Q: What does DFT-PBEsol give for orthorhombic cobalt phosphoselenide (Pmn21)?
A: The θD^el is 549.1 K.

Q: What does DFT-PBEsol give for rhombohedral La2NiTe (R-3m)?
A: The θD^el is 177.9 K.

Q: What does DFT-HSE06 give for tetragonal Ta3In (P4/mmm)?
A: The θD^el is 305.1 K.

Q: What does DFT-PBEsol give for CdY2Ag (P4/mmm)?
A: The θD^el is 225.6 K.